At the DFT (r2SCAN) level, a neutral Ni vacancy in MgNi3B2 (P6422) (site 3d at 0.5 0 0.5, Ni-rich) shows a formation enthalpy of 2.14 eV. At the hybrid DFT (HSE06) level, V_O-Ge_Al in α-Al2O3 (No. 167) (remark: Ge_Al–v_O can rearrange into a lower defect) shows a metastable (+3/+2) triple donor level above the valence band of 2.41 eV, a metastable (+3/+2) triple donor level below the conduction band of 5.70 eV, a metastable (+2/+1) double donor level above the valence band of 2.25 eV and a metastable (+2/+1) double donor level below the conduction band of 5.86 eV.